| formula | symmetry | system | theory | remark | result |
|---|---|---|---|---|---|
| ordered Hf0.5Zr0.5O2 | No. 7 | pair made of a magnesium atom occupying a hafnium lattice site and a scandium atom occupying a hafnium lattice site, long-range-ordered alloy | HSE06 | the host may rearrange around Mg_Hf(0) | binding energy E_b for Mg(Hf)^0 + Sc(Hf)^-1 ⇌ (Mg(Hf)-Sc(Hf))^-1 (energy released on pairing) 0.97 eV |
| baddeleyite-type HfO2 | - | pair made of a tantalum atom occupying a hafnium lattice site and interstitial hydrogen | HSE06 | - | binding energy E_b for Ta(Hf)^+1 + H(i)^+1 ⇌ (Ta(Hf)-H(i))^+2 (energy released on pairing) -0.15 eV; binding energy E_b for Ta(Hf)^+1 + H(i)^-1 ⇌ (Ta(Hf)-H(i))^0 (energy released on pairing) 0.65 eV; binding energy E_b for Ta(Hf)^0 + H(i)^-1 ⇌ (Ta(Hf)-H(i))^-1 (energy released on pairing) 0.23 eV; binding energy E_b for Ta(Hf)^-1 + H(i)^-1 ⇌ (Ta(Hf)-H(i))^-2 (energy released on pairing) -0.10 eV |
| α-Al2O3 | R-3c | F on O's site next to Hf on Al's site | PBE0 | - | binding energy E_b for F(O)^+1 + Hf(Al)^+1 ⇌ (F(O)-Hf(Al))^+2 (energy released on pairing) -0.57 eV; binding energy E_b for F(O)^+1 + Hf(Al)^0 ⇌ (F(O)-Hf(Al))^+1 (energy released on pairing) 0.22 eV; binding energy E_b for F(O)^+1 + Hf(Al)^-1 ⇌ (F(O)-Hf(Al))^0 (energy released on pairing) 1.32 eV; binding energy E_b for F(O)^-1 + Hf(Al)^0 ⇌ (F(O)-Hf(Al))^-1 (energy released on pairing) 2.29 eV; binding energy E_b for F(O)^-1 + Hf(Al)^-1 ⇌ (F(O)-Hf(Al))^-2 (energy released on pairing) 2.51 eV |
| w-AlN | - | pair made of a beryllium atom occupying an aluminum lattice site and a lithium atom occupying an aluminum lattice site | HSE06 | - | binding energy E_b for E_F at the VBM (energy released on pairing) 0.26 eV; binding energy E_b for E_F at midgap (energy released on pairing) -1.10 eV; binding energy E_b for E_F at the CBM (energy released on pairing) -1.11 eV; binding energy E_b for neutral defects (energy released on pairing) 0.31 eV |